| Compound | Symmetry | Method | Remark | Result |
|---|---|---|---|---|
| SrRhSn | P4/nmm | HSE06 | - | density of states within about 0.4 eV of the Fermi level 0.526 states/eV per atom |
| KLiHgS2 (potassium lithium mercury sulfide) | I-4m2 | LDA | - | formation energy -1.11 eV per atom |
| ordered Ca2ZnSb0.5As0.5Bi | Cm | r²SCAN | without LO-TO splitting | highest zone-center phonon 248 cm⁻¹ |
| intermetallic CaAl2Ga4 | I4/mmm | r²SCAN | - | volume 18.7 Å³ per atom |